Q: What does HSE06-D3(BJ)//r2SCAN+rVV10 give for the etch step (*N)2(*NH)SiF + HF(g) + H2O(g) → (*N)2SiF2···*NH2 + H2O(g) (HF adding across the Si-N back bond (to *NH), with H2O as the proton's relay) on amorphous Si3N4 with 4.3 F and 4.3 NH per nm² (at the Si that starts bonded to F at 1.59, N at 1.69, N at 1.80 and N at 1.84 Å, 1.16 nm² cell) (remark: not checked against measurements; its edge-sharing tetrahedra may be unusually reactive; one patch of a glass that a learned potential made; one site of one small amorphous model; other bonds change too; the surface is metastable, as it has a lower form)?
A: The E_rxn (non-interacting products minus non-interacting reactants) is -2.69 eV.